DFT results

| crystal | symmetry | method | result |
|---|---|---|---|
| ThAs | Fm-3m | r2SCAN+rVV10 | Fermi-level DOS projected onto Th 6d orbitals (per eV per Th atom) 0.71; Fermi-level DOS projected onto Th 5f orbitals (per eV per Th atom) 0.41; Fermi-level DOS projected onto As 4s orbitals (per eV per As atom) 0.004; Fermi-level DOS projected onto As 4p orbitals (per eV per As atom) 0.091 |
| MnAuSb | F-43m | DFT (r2SCAN) | Fermi-level DOS projected onto Mn 3d orbitals (per eV per Mn atom) 0.29; Fermi-level DOS projected onto Au 5d orbitals (per eV per Au atom) 0.087; Fermi-level DOS projected onto Sb 5s orbitals (per eV per Sb atom) 0.023; Fermi-level DOS projected onto Sb 5p orbitals (per eV per Sb atom) 0.36 |
| La2RuPd3As4 | P-4m2 | DFT (r2SCAN) | Fermi-level DOS projected onto La 5d orbitals (per eV per La atom) 0.35; Fermi-level DOS projected onto La 4f orbitals (per eV per La atom) 0.058; Fermi-level DOS projected onto Ru 4d orbitals (per eV per Ru atom) 0.77; Fermi-level DOS projected onto Pd 4d orbitals (per eV per Pd atom) 0.16; Fermi-level DOS projected onto As 4s orbitals (per eV per As atom) 0.023; Fermi-level DOS projected onto As 4p orbitals (per eV per As atom) 0.19 |
| BaSrAg | I4mm | DFT (r2SCAN) | Fermi-level DOS projected onto Ba 5d orbitals (per eV per Ba atom) 1.01; Fermi-level DOS projected onto Sr 4d orbitals (per eV per Sr atom) 0.76; Fermi-level DOS projected onto Ag 4d orbitals (per eV per Ag atom) 0.030 |
| CrMo2S4 | C2/c | DFT (r2SCAN) | Fermi-level DOS projected onto Cr 3d orbitals (per eV per Cr atom) 0.52; Fermi-level DOS projected onto Mo 4d orbitals (per eV per Mo atom) 0.21; Fermi-level DOS projected onto S 3p orbitals (per eV per S atom) 0.066 |
| MgInSn2 | P4/mmm | DFT (r2SCAN) | Fermi-level DOS projected onto In 5s orbitals (per eV per In atom) 0.17; Fermi-level DOS projected onto In 5p orbitals (per eV per In atom) 0.29; Fermi-level DOS projected onto Sn 5s orbitals (per eV per Sn atom) 0.083; Fermi-level DOS projected onto Sn 5p orbitals (per eV per Sn atom) 0.46 |
| CaLa3Ge2 | Pmc2_1 | DFT (r2SCAN) | Fermi-level DOS projected onto Ca 3d orbitals (per eV per Ca atom) 0.23; Fermi-level DOS projected onto La 5d orbitals (per eV per La atom) 0.60; Fermi-level DOS projected onto La 4f orbitals (per eV per La atom) 0.059; Fermi-level DOS projected onto Ge 4s orbitals (per eV per Ge atom) 0.013; Fermi-level DOS projected onto Ge 4p orbitals (per eV per Ge atom) 0.15 |
| CuAgSn | Immm | DFT (r2SCAN) | Fermi-level DOS projected onto Cu 3d orbitals (per eV per Cu atom) 0.10; Fermi-level DOS projected onto Ag 4d orbitals (per eV per Ag atom) 0.057; Fermi-level DOS projected onto Sn 5s orbitals (per eV per Sn atom) 0.097; Fermi-level DOS projected onto Sn 5p orbitals (per eV per Sn atom) 0.52 |
| FePt6Ga | P4/mmm | DFT (r2SCAN) | Fermi-level DOS projected onto Fe 3d orbitals (per eV per Fe atom) 0.24; Fermi-level DOS projected onto Pt 5d orbitals (per eV per Pt atom) 0.78; Fermi-level DOS projected onto Ga 4s orbitals (per eV per Ga atom) 0.043; Fermi-level DOS projected onto Ga 4p orbitals (per eV per Ga atom) 0.13 |
| Sr3Pt7Si2 | R-3m | DFT (r2SCAN) | Fermi-level DOS projected onto Sr 4d orbitals (per eV per Sr atom) 0.26; Fermi-level DOS projected onto Pt 5d orbitals (per eV per Pt atom) 0.21; Fermi-level DOS projected onto Si 3p orbitals (per eV per Si atom) 0.30 |
| Nb2Mn21B6 | Fm-3m | DFT (r2SCAN) | Fermi-level DOS projected onto Nb 4d orbitals (per eV per Nb atom) 0.51; Fermi-level DOS projected onto Mn 3d orbitals (per eV per Mn atom) 0.66; Fermi-level DOS projected onto B 2p orbitals (per eV per B atom) 0.11 |
| Gd4CoI5 | P-1 | r2SCAN+rVV10 | Fermi-level DOS projected onto Gd 5d orbitals (per eV per Gd atom) 0.25; Fermi-level DOS projected onto Gd 4f orbitals (per eV per Gd atom) 0.017; Fermi-level DOS projected onto Co 3d orbitals (per eV per Co atom) 0.013; Fermi-level DOS projected onto I 5p orbitals (per eV per I atom) 0.020 |
| Zr3TiN | C2/m | DFT (r2SCAN) | Fermi-level DOS projected onto Zr 4d orbitals (per eV per Zr atom) 0.75; Fermi-level DOS projected onto Ti 3d orbitals (per eV per Ti atom) 0.80; Fermi-level DOS projected onto N 2p orbitals (per eV per N atom) 0.059 |
| CaY2ScCo | P4/mmm | DFT (r2SCAN) | Fermi-level DOS projected onto Ca 3d orbitals (per eV per Ca atom) 0.64; Fermi-level DOS projected onto Y 4d orbitals (per eV per Y atom) 0.99; Fermi-level DOS projected onto Sc 3d orbitals (per eV per Sc atom) 1.15; Fermi-level DOS projected onto Co 3d orbitals (per eV per Co atom) 0.35 |
| Ti6Co5Rh | Immm | DFT (r2SCAN) | Fermi-level DOS projected onto Ti 3d orbitals (per eV per Ti atom) 0.87; Fermi-level DOS projected onto Co 3d orbitals (per eV per Co atom) 0.22; Fermi-level DOS projected onto Rh 4d orbitals (per eV per Rh atom) 0.16 |
| HfZr3O | Pm-3m | DFT (r2SCAN) | Fermi-level DOS projected onto Hf 5d orbitals (per eV per Hf atom) 0.91; Fermi-level DOS projected onto Zr 4d orbitals (per eV per Zr atom) 0.62; Fermi-level DOS projected onto O 2p orbitals (per eV per O atom) 0.031 |
| CaGaSi | P63/mmc | DFT (r2SCAN) | Fermi-level DOS projected onto Ca 3d orbitals (per eV per Ca atom) 0.43; Fermi-level DOS projected onto Ga 4s orbitals (per eV per Ga atom) 0.031; Fermi-level DOS projected onto Ga 4p orbitals (per eV per Ga atom) 0.24; Fermi-level DOS projected onto Si 3p orbitals (per eV per Si atom) 0.16 |
| Ni2AuGa2 | P4/mbm | DFT (r2SCAN) | Fermi-level DOS projected onto Ni 3d orbitals (per eV per Ni atom) 0.53; Fermi-level DOS projected onto Au 5d orbitals (per eV per Au atom) 0.12; Fermi-level DOS projected onto Ga 4s orbitals (per eV per Ga atom) 0.034; Fermi-level DOS projected onto Ga 4p orbitals (per eV per Ga atom) 0.27 |
| ZrNi6Zn5 | P2/m | DFT (r2SCAN) | Fermi-level DOS projected onto Zr 4d orbitals (per eV per Zr atom) 0.73; Fermi-level DOS projected onto Ni 3d orbitals (per eV per Ni atom) 0.46; Fermi-level DOS projected onto Zn 3d orbitals (per eV per Zn atom) 0.009 |
| EuOsIrSi2 | I-4m2 | DFT (r2SCAN) | Fermi-level DOS projected onto Eu 5d orbitals (per eV per Eu atom) 0.36; Fermi-level DOS projected onto Eu 4f orbitals (per eV per Eu atom) 1.34; Fermi-level DOS projected onto Os 5d orbitals (per eV per Os atom) 0.53; Fermi-level DOS projected onto Ir 5d orbitals (per eV per Ir atom) 0.27; Fermi-level DOS projected onto Si 3p orbitals (per eV per Si atom) 0.17 |
| La3Cu4Au2 | C2/m | DFT (r2SCAN) | Fermi-level DOS projected onto La 5d orbitals (per eV per La atom) 1.01; Fermi-level DOS projected onto La 4f orbitals (per eV per La atom) 0.12; Fermi-level DOS projected onto Cu 3d orbitals (per eV per Cu atom) 0.067; Fermi-level DOS projected onto Au 5d orbitals (per eV per Au atom) 0.056 |
| Sc5Ni4Ir | P4/mmm | DFT (r2SCAN) | Fermi-level DOS projected onto Sc 3d orbitals (per eV per Sc atom) 0.45; Fermi-level DOS projected onto Ni 3d orbitals (per eV per Ni atom) 0.43; Fermi-level DOS projected onto Ir 5d orbitals (per eV per Ir atom) 0.22 |
| Pu2Rh3Ga | R-3m | DFT (r2SCAN) | Fermi-level DOS projected onto Pu 6d orbitals (per eV per Pu atom) 0.28; Fermi-level DOS projected onto Pu 5f orbitals (per eV per Pu atom) 1.32; Fermi-level DOS projected onto Rh 4d orbitals (per eV per Rh atom) 0.28; Fermi-level DOS projected onto Ga 4s orbitals (per eV per Ga atom) 0.015; Fermi-level DOS projected onto Ga 4p orbitals (per eV per Ga atom) 0.16 |
| La2RuRh3Ge4 | P-4m2 | DFT (r2SCAN) | Fermi-level DOS projected onto La 5d orbitals (per eV per La atom) 0.53; Fermi-level DOS projected onto La 4f orbitals (per eV per La atom) 0.066; Fermi-level DOS projected onto Ru 4d orbitals (per eV per Ru atom) 0.46; Fermi-level DOS projected onto Rh 4d orbitals (per eV per Rh atom) 0.33; Fermi-level DOS projected onto Ge 4s orbitals (per eV per Ge atom) 0.023; Fermi-level DOS projected onto Ge 4p orbitals (per eV per Ge atom) 0.19 |